formula	case	functional	remark	isotropic ¹⁷O hyperfine coupling a [MHz]	axial ¹⁷O hyperfine coupling b (A∥ = a + 2b) [MHz]	net spin on the atom (in its Voronoi cell) [electrons]	net s spin on the atom (in its PAW sphere) [electrons]	net p spin on the atom (in its PAW sphere) [electrons]
α-quartz silicon dioxide	Ga substituting for Si, charge +1, spin 1, about C1 symmetry, nucleus: O with 2 Si at 1.59 to 1.64 Å, 2.48 Å from the atom with the most spin	HSE06 hybrid DFT	HSE06, which gave the structure, may spread the hole too far	-3.28	-11.5	0.127	0.002	0.115